compound  space group  system  theory  remark  result  measured
Hf2S3Se  P3m1  Ta substituting for Hf (site 4 of 4), 1 in 12  rVV10  doubtful: the moment doesn't fit the electron count, so bands are partly filled on this k-mesh  total spin moment per cell 0.588 μB; largest local magnetic moment (spin contribution) 0.203 μB  -
ZnPd₂Si₂  C2/m  -  r2SCAN  -  volume 16.0 A^3/atom  -
HfSe₂  R3̄m  atomically thin sheet, 2 layers  r²SCAN+D3(BJ)  -  E_vac − E_CBM 5.02 eV  -
Ga₃Co₄V  -  thin film exposing the (100) face, about 8 Å thick ({110} on the underlying cubic axes)  PBEsol  -  unit-cell parameter a 4.019 Å; lattice constant b 11.37 Å; mean nearest-neighbour (NN) spacing 2.369 Å; thickness between the outermost atoms 6.562 Å  -
Sc4Ru2ZnGa  R-3m  -  r2SCAN  -  density of states N(E) averaged over approximately E_F ± 0.4 eV 0.510 states/eV per atom  -
Ba₅Se₄Te  Immm  -  PBEsol  -  ΔH_f -2.00 eV atom⁻¹  -
CdO  Fm-3m  (001) surface, 16.5 Å film  PBEsol+SOC  -  computed band-gap energy 0.00 eV  bulk CdO (rock-salt, Fm-3m): band gap 0.8 eV (298 K, indirect)
Al₂MoWN₄  P3m1  -  PET-MAD-S 1.6 (machine-learned potential)  -  K_0 229 GPa  -
AlAu₂Mn  P4/mmm  neutral Mn monovacancy (VMn), 32-atom cell, from the pure elements  MACE-MPA-0 (machine-learned potential)  not the ground state  defect formation energy 0.16 eV  -
ScSe2  P-1  sheet, 1 layer  r²SCAN+D3(BJ)  -  electron effective mass m* 0.93 m0  -
RhNb  P4/mmm  Hf-on-Nb substitution (HfNb), 1 in 16  SevenNet-0 (machine-learned potential)  -  energy of substitution -0.88 eV  -
Sn₃Ge₅Si₄  Cm  C-on-Ge substitution (CGe) (site 5 of 5), 1 in 15  TM  doubtful: it includes the strain energy of another functional's geometry  energy of substitution 1.71 eV  -